Calculated properties

Ag2LuGaSe4 in I-4 was studied in r²SCAN (remark: without LO-TO splitting), where its highest optical phonon frequency at Γ equals 236 1/cm.
tetragonal Au2 Ga1 Y3 in P4/mmm was studied in HSE12s+SOC, where its B_0 equals 80 GPa.
tetragonal Ni6 Sn1 Ta1 in P4/mmm (under biaxial strain of -1% in the (110) plane) was studied in r²SCAN (remark: without LO-TO splitting), where its highest optical phonon frequency at Γ equals 269 1/cm.
Au2S in Pn-3m (at 2 GPa) was studied in rMS-RPBEl, where its theoretical minimum direct energy gap equals 2.134 eV.
trigonal Al4 As1 Sb3 in P3m1 was studied in LAK, where its hole effective mass (harmonic mean over directions) equals 0.260 m0.
CsZn2BO3Cl2 in R32 was studied in GGA-PBEsol, where its B_0 equals 35 GPa.
ZrTi5O6 in P-62m was studied in GGA-PBEsol, where its density of states within about 0.4 eV of the Fermi energy equals 0.287 states/eV per atom, its Voigt–Reuss–Hill shear modulus equals 138.0 GPa, its Young's modulus E in the Hill approximation equals 344.9 GPa, its stiffness matrix element C11 equals 399.1 GPa, its stiffness matrix element C12 equals 138.2 GPa and its stiffness matrix element C13 equals 142.0 GPa.
orthorhombic Ge1 Lu1 N1 O2 in Imma was studied in GGA-PBEsol, where its lowest optical phonon frequency at Γ (imaginary shown as negative) equals -128.0 1/cm, its ε_∞ (isotropic average) equals 6.128 and its directionally averaged long-wavelength refractive index equals 2.476.
hexagonal Ga2 La1 Ni4 Y1 in P-6m2 was studied in AM05, where its V/N equals 16.7 A^3/atom.
Ti5MoCo4 in P4/mmm was studied in GGA-PBEsol, where its stiffness matrix element C33 equals 318.1 GPa, its stiffness matrix element C44 equals 50.00 GPa, its ν_VRH equals 0.381, its isotropic aggregate V_P equals 5.977 km/s, its transverse elastic wave velocity in the polycrystal equals 2.618 km/s and its Debye temperature Θ_D from the average sound velocity equals 372.6 K.
orthorhombic Cs1 N1 O2 in Imm2 was studied in GAM, where its lowest optical phonon frequency at Γ (imaginary shown as negative) equals 21.96 1/cm, its ε_∞ (isotropic average) equals 2.128 and its directionally averaged long-wavelength refractive index equals 1.459.
Within LDA, rhombohedral Bi2 Pd1 Pt2 in R-3m ((0001) biaxial strain, ε_∥ = +2%, ε_⊥ = 0) is found to have a density of states within about 0.2 eV of the Fermi energy of 0.442 states/eV per atom, a strain energy of 14.57 meV/atom and a ⟨σ_∥⟩ (tension positive) of 5.455 GPa.
cubic In1 La1 Mg1 Zn1 in F-43m was studied in HSE, where its V/N equals 24.5 A^3/atom.
Within GGA-PBEsol, tetragonal Mg5 O6 Zn1 in P4/mmm (under biaxial strain of +2% in the (001) plane) is found to have a theoretical minimum direct energy gap of 3.527 eV.
tetragonal Au2 Ba1 Ca1 Mg1 in I-4m2 was studied in PET-OMAD-S (machine-learned potential), where its stiffness matrix element C44 equals 13.38 GPa, its ν_VRH equals 0.350, its isotropic aggregate V_P equals 2.898 km/s, its transverse elastic wave velocity in the polycrystal equals 1.394 km/s and its Debye temperature Θ_D from the average sound velocity equals 155.2 K.
MgCu2SnTe4 in I-42m was studied in r²SCAN, where its cell length a equals 6.231 Å, its lattice parameter c equals 12.36 Å, its mass density equals 5.402 g/cc and its mean distance to the closest neighbouring atom equals 2.641 Å.
Within r2SCAN+D3(BJ), CaBiAsO6 in P312 is found to have a conduction-band effective mass of 0.46 m0.
Within HSE, Zr3Nb2MoN6 in P3m1 is found to have a density of states within about 0.4 eV of the Fermi energy of 0.303 states/eV per atom.
cubic Bi4 Pd3 Pt1 Sc4 in P-43m was studied in GGA-PBEsol, where its formation energy per atom equals -0.89 eV per atom.
tetragonal Hf1 O4 Zr1 in I-4m2 (pressurized to 5 GPa) was studied in PET-OMat-S (machine-learned potential), where its isotropic average of the lattice thermal conductivity tensor at 300 K equals 11.79 W/(m K), its phonon thermal conductivity perpendicular to the c-axis at 300 K equals 14.69 W/(m K), its c-axis lattice thermal conductivity at 300 K equals 5.987 W/(m K) and its directionally averaged lattice thermal conductivity at 300 K without isotope scattering equals 11.85 W/(m K).
trigonal Bi1 O6 Pb1 Pt1 in P312 (under biaxial strain of +1.2% in the (0001) plane) was studied in vdW-DF3-opt2, where its V/N equals 14.2 A^3/atom.
Within GGA-PBEsol, orthorhombic Al4 Ge1 Hf1 O10 in Amm2 is found to have a formation energy per atom of -2.86 eV per atom.
Ba2CuO2F in R-3m was studied in GGA-PBEsol, where its directionally averaged long-wavelength refractive index equals 1.934 and its n_e − n_o equals -0.136.
Within PET-OMat-S (machine-learned potential), IrPtSn4 in P4/mmm is found to have a stiffness matrix element C44 of 21.23 GPa, a ν_VRH of 0.380, an isotropic aggregate V_P of 3.497 km/s, a transverse elastic wave velocity in the polycrystal of 1.538 km/s and a Debye temperature Θ_D from the average sound velocity of 182.5 K.